DFT results

With transition-state theory on rev-vdW-DF2//r²SCAN+rVV10, we obtain for the reaction Ge2H6(g) + H* → GeH3* + GeH4(g) (exchange with a surface group; the molecule's Ge atom gives one of its own H atoms to the leaving group, and takes the surface's) at a surface Si atom on Si(110) surface covered with adsorbed hydrogen (periodic surface cell, 1.25 nm²) (remark: not checked against measurements; a lower path may exist) a log₁₀ of the rate of crossing the barrier from the gas, per free site, in s⁻¹, at p = 1 Torr and T = 400 °C of -5.3, a log₁₀ of the rate of crossing the barrier from the gas, per free site, in s⁻¹, at p = 1 Torr and T = 600 °C of -3.2, a log₁₀ of the rate of crossing the barrier from the gas, per free site, in s⁻¹, at p = 1 Torr and T = 800 °C of -1.9, a log₁₀ of the rate of crossing the barrier from the gas, per free site, in s⁻¹, at p = 1 Torr and T = 1000 °C of -1.0 and a log10 of the surface reaction rate constant in s⁻¹, starting from the adsorbed state, at 400 °C of 3.5.